DFT results

Calculations on Sc on Hf's site next to Ta on Hf's site in HfZrO4 (space group Pc) (polar orthorhombic phase, Hf and Zr in alternate (001) planes, charge +1, spin 1/2, about C1 symmetry, nucleus: O with 1 Hf at 2.02 Å, 1 Zr at 2.13 Å and 1 Sc at 2.15 Å, 2.68 Å from the atom with the most spin) with PBEsol on HSE06 geometries yield an isotropic ¹⁷O hyperfine coupling a of -5.96 MHz, an axial ¹⁷O hyperfine coupling b (A∥ = a + 2b) of -16.0 MHz, a quadrupole coupling eQVzz/h of ¹⁷O of -0.15 MHz and a net spin on the atom (in its Voronoi cell) of 0.104 electrons.
Calculations on F on O's site next to Hf on Si's site in alpha-quartz SiO2 (space group P3221) (charge 0, spin 1/2, about C1 symmetry, nucleus: O with 2 Si at 1.62 Å, 1.62 Å from the atom with the most spin, the lower in isotropic coupling's size of 2 such) with PBEsol on HSE06 geometries (remark: this charge is never the stable one) yield an isotropic ¹⁷O hyperfine coupling a of -45.7 MHz, an axial ¹⁷O hyperfine coupling b (A∥ = a + 2b) of -4.05 MHz, a quadrupole coupling eQVzz/h of ¹⁷O of -5.26 MHz and a net spin on the atom (in its Voronoi cell) of 0.030 electrons.
Calculations on the tungsten-vacancy pair (W(Hf)–V(O)) in monoclinic hafnium oxide (charge 0, spin 1, on the O site with 4 Hf at a mean 2.20 Å, about C1 symmetry, nucleus: O with 2 Hf at 2.04 to 2.10 Å and 1 W at 2.06 Å, 2.06 Å from the atom with the most spin) with HSE06 yield an isotropic ¹⁷O hyperfine coupling a of 1.56 MHz, an axial ¹⁷O hyperfine coupling b (A∥ = a + 2b) of -3.29 MHz, a quadrupole coupling eQVzz/h of ¹⁷O of -2.69 MHz, a field-gradient asymmetry η of 0.36, a net spin on the atom (in its Voronoi cell) of 0.093 electrons and a net p spin on the atom (in its PAW sphere) of 0.030 electrons.
Calculations on the nitrogen-niobium pair (N(O)–Nb(Zr)) in m-zirconia (charge +1, spin 1/2, on the O site with 3 Zr at a mean 2.09 Å, about C1 symmetry, nucleus: O with 3 Zr at 2.19 to 2.28 Å and 1 Nb at 2.23 Å, 2.85 Å from the atom with the most spin) with PBEsol on HSE06 geometries (remark: this charge is never the stable one) yield an isotropic ¹⁷O hyperfine coupling a of -6.55 MHz, an axial ¹⁷O hyperfine coupling b (A∥ = a + 2b) of -4.53 MHz, a quadrupole coupling eQVzz/h of ¹⁷O of -1.72 MHz and a net spin on the atom (in its Voronoi cell) of 0.029 electrons.
With HSE06, we obtain for the titanium-vacancy pair (Ti(Mg)–V(O)) in magnesium oxide (charge 0, spin 1, about C4v symmetry, nucleus: O with 6 Mg at 2.10 to 2.11 Å, 4.59 Å from the atom with the most spin, mean of 4 alike) an isotropic ¹⁷O hyperfine coupling a of 2.52 MHz, an axial ¹⁷O hyperfine coupling b (A∥ = a + 2b) of 0.16 MHz, a quadrupole coupling eQVzz/h of ¹⁷O of -0.14 MHz, a field-gradient asymmetry η of 0.07, a net spin on the atom (in its Voronoi cell) of -0.004 electrons and a net s spin on the atom (in its PAW sphere) of -0.001 electrons.
Calculations on F on O's site next to F on O's site in α-quartz GeO2 (space group P3121) (charge +1, spin 1/2, about C1 symmetry, nucleus: O with 2 Ge at 1.75 Å, 1.75 Å from the atom with the most spin) with PBEsol on HSE06 geometries (remark: this charge is never the stable one) yield an isotropic ¹⁷O hyperfine coupling a of -73.4 MHz, an axial ¹⁷O hyperfine coupling b (A∥ = a + 2b) of -13.3 MHz, a quadrupole coupling eQVzz/h of ¹⁷O of -7.17 MHz and a net spin on the atom (in its Voronoi cell) of 0.084 electrons.
Calculations on a nickel-on-titanium substitution (Ni(Ti)) in rutile titanium dioxide (charge +1, spin 1/2, about C1 symmetry, nucleus: O with 1 Ni at 1.85 Å and 2 Ti at 2.19 to 2.24 Å, with the most spin) with r2SCAN on HSE06 geometries (remark: this charge is never the stable one; the ground state is unsure; in a test radical the isotropic part was over 25% off the all-electron value) yield an isotropic ¹⁷O hyperfine coupling a of -93.6 MHz and an axial ¹⁷O hyperfine coupling b (A∥ = a + 2b) of -114 MHz.
With DD-PBE0 on HSE06 geometries, we obtain for a vanadium-on-lanthanum substitution in hexagonal lanthanum oxide (space group P-3m1, no. 164) (charge +1, spin 1/2, about Cs symmetry, nucleus: O with 1 V at 1.77 Å and 3 La at 2.61 to 2.72 Å, 1.77 Å from the atom with the most spin, mean of 2 alike) an isotropic ¹⁷O hyperfine coupling a of 4.17 MHz, an axial ¹⁷O hyperfine coupling b (A∥ = a + 2b) of -2.72 MHz, a quadrupole coupling eQVzz/h of ¹⁷O of 0.90 MHz and a net spin on the atom (in its Voronoi cell) of -0.015 electrons.
Calculations on Si on Hf's site next to interstitial H in HfSiO4 (space group I41/amd) (charge 0, spin 1/2, about C1 symmetry, nucleus: O with 2 Si at 1.66 to 1.68 Å and 1 Hf at 2.31 Å, 1.68 Å from the atom with the most spin) with HSE06 (remark: this charge is never the stable one) yield an isotropic ¹⁷O hyperfine coupling a of -50.4 MHz, an axial ¹⁷O hyperfine coupling b (A∥ = a + 2b) of -7.14 MHz, a quadrupole coupling eQVzz/h of ¹⁷O of -5.03 MHz, a field-gradient asymmetry η of 0.62, a net spin on the atom (in its Voronoi cell) of 0.041 electrons and a net s spin on the atom (in its PAW sphere) of 0.006 electrons.
With r2SCAN on HSE06 geometries, we obtain for the magnesium-hydrogen pair (Mg(Ti)–H(i)) in tetragonal strontium titanate (charge 0, spin 1/2, about C1 symmetry, nucleus: O with 1 H at 1.82 Å, 1 Ti at 1.86 Å, 1 Mg at 2.07 Å and 3 Sr at 2.71 to 2.92 Å, 2.76 Å from the atom with the most spin) (remark: this charge is never the stable one; some of the distortion may be the host's own; in a test radical the isotropic part was over 25% off the all-electron value) an isotropic ¹⁷O hyperfine coupling a of -13.0 MHz and an axial ¹⁷O hyperfine coupling b (A∥ = a + 2b) of -10.8 MHz.
Calculations on the calcium-nitrogen pair (Ca(Ga)–N(O)) in β-gallium oxide (charge +3, spin 1/2, on the O site with 3 Ga at a mean 1.91 Å and the Ga site with 6 O at a mean 2.00 Å, about C1 symmetry, nucleus: O with 1 N at 1.33 Å and 1 Ga at 2.02 Å, 1.33 Å from the atom with the most spin) with DD-PBE0 on HSE06 geometries yield an isotropic ¹⁷O hyperfine coupling a of -17.2 MHz, an axial ¹⁷O hyperfine coupling b (A∥ = a + 2b) of -29.4 MHz, a quadrupole coupling eQVzz/h of ¹⁷O of -11.6 MHz and a net spin on the atom (in its Voronoi cell) of 0.155 electrons.
Calculations on the chlorine-oxygen pair (Cl(O)–O(i)) in α-alumina (charge 0, spin 1/2, about C1 symmetry, nucleus: O with 3 Al at 1.84 to 1.95 Å and 1 O at 1.86 Å, part of the defect and with the most spin) with HSE06 (remark: this charge is never the stable one) yield an isotropic ¹⁷O hyperfine coupling a of -64.6 MHz, an axial ¹⁷O hyperfine coupling b (A∥ = a + 2b) of -85.5 MHz, a quadrupole coupling eQVzz/h of ¹⁷O of -6.05 MHz, a field-gradient asymmetry η of 0.51, a net spin on the atom (in its Voronoi cell) of 0.482 electrons and a net s spin on the atom (in its PAW sphere) of 0.011 electrons.
With r2SCAN on HSE06 geometries, we obtain for Al on Y's site next to Hf on Y's site in cubic Y2O3 (space group Ia-3) (charge 0, spin 1/2, on the Y site with 6 O at a mean 2.28 Å and the Y site with 6 O at a mean 2.28 Å, about C1 symmetry, nucleus: O with 4 Y at 2.23 to 2.31 Å, 4.09 Å from the atom with the most spin) (remark: in a test radical the isotropic part was over 25% off the all-electron value) an isotropic ¹⁷O hyperfine coupling a of -23.7 MHz and an axial ¹⁷O hyperfine coupling b (A∥ = a + 2b) of -4.54 MHz.
Calculations on a manganese-on-tin substitution (Mn(Sn)) in rutile tin dioxide (space group P42/mnm, no. 136) (charge -1, spin 2, about C2h symmetry, nucleus: O with 2 Sn at 2.00 to 2.01 Å and 1 Mn at 2.12 Å, 2.12 Å from the atom with the most spin, mean of 2 alike) with DD-PBE0 on HSE06 geometries yield an isotropic ¹⁷O hyperfine coupling a of -13.2 MHz, an axial ¹⁷O hyperfine coupling b (A∥ = a + 2b) of -1.60 MHz, a quadrupole coupling eQVzz/h of ¹⁷O of 5.78 MHz and a net spin on the atom (in its Voronoi cell) of 0.056 electrons.
With HSE06, we obtain for the nitrogen-phosphorus pair (N(O)–P(Si)) in tetragonal zirconium silicate (space group I41/amd, no. 141) (charge +1, spin 1/2, about Cs symmetry, nucleus: O with 1 P at 1.54 Å and 2 Zr at 2.24 to 2.37 Å, 2.65 Å from the atom with the most spin, mean of 2 alike) an isotropic ¹⁷O hyperfine coupling a of -3.08 MHz, an axial ¹⁷O hyperfine coupling b (A∥ = a + 2b) of -5.42 MHz, a quadrupole coupling eQVzz/h of ¹⁷O of -5.33 MHz, a field-gradient asymmetry η of 0.41, a net spin on the atom (in its Voronoi cell) of 0.027 electrons and a net s spin on the atom (in its PAW sphere) of 0.001 electrons.
Calculations on Os on Zn's site in wurtzite ZnO (space group P63mc) (charge +3, spin 1/2, about Cs symmetry, nucleus: O with 1 Os at 2.02 Å and 3 Zn at 2.06 to 2.08 Å, 2.02 Å from the atom with the most spin) with HSE06 yield an isotropic ¹⁷O hyperfine coupling a of -4.15 MHz, an axial ¹⁷O hyperfine coupling b (A∥ = a + 2b) of -9.62 MHz, a quadrupole coupling eQVzz/h of ¹⁷O of -3.99 MHz, a field-gradient asymmetry η of 0.52, a net spin on the atom (in its Voronoi cell) of 0.054 electrons and a net s spin on the atom (in its PAW sphere) of 0.001 electrons.